First-principles data

ScCuAl5 in P4/mmm, tetragonal by r2SCAN → colour CIELAB (L*) 81, colour CIELAB (a*) -1, colour CIELAB (b*) 0.00, colour CIELAB (C*) 1